Mg3ZnO4 in Pm-3m by LAK → me* 0.31 mₑ